Calculated properties

When gaseous CoI3 is calculated with r2SCAN-D4//PBE0-D3(BJ) (remark: a ground state's spin is unsure; the program warned about an electronic state), the energy of the quintet relative to the triplet is -53.7 kJ/mol.
When gaseous TaMe is calculated with ωB97M(2)//PBE0-D3(BJ), the energy of the quintet relative to the triplet is 29.4 kJ/mol and the E_BS(M_S = 0) − E(S = 1) is 31.7 kJ mol⁻¹.
We ran ωB97M(2)//PBE0-D3(BJ) on gaseous TaF (remark: spin-orbit coupling is treated only roughly) and found that its energy of the quintet relative to the triplet is 51.9 kJ/mol and its E_BS(M_S = 0) − E(S = 1) is 36.9 kJ mol⁻¹.
When gaseous TaEt is calculated with ωB97M(2)//PBE0-D3(BJ), the energy of the quintet relative to the triplet is 31.6 kJ/mol and the E_BS(M_S = 0) − E(S = 1) is 29.8 kJ mol⁻¹.
When gaseous TaCl is calculated with r2SCAN-D4//PBE0-D3(BJ) (remark: spin-orbit coupling is treated only roughly; a ground state's spin is unsure), the energy of the quintet relative to the triplet is -3.4 kJ/mol and the E_BS(M_S = 0) − E(S = 1) is 18.7 kJ mol⁻¹.